Compound & Symmetry & Functional & Remark & Energy relative to the Fddd phase [meV/atom] \\
\hline
NbSn$_{2}$ & I4/mcm, #140 & PET-MAD-S 1.6 (machine-learned potential) & - & 53.66 \\
VGe$_{2}$ & I4/mmm, #139 & AM05 & doubtful: it includes the strain energy of another functional's geometry & 0.220 \\